Calculated properties

formula & symmetry & system & theory & surface energy [J/m²] \\
\hline
Ti2Co2SnTe & I-42d & (101) surface, no spin & r2SCAN meta-GGA & 1.9 \\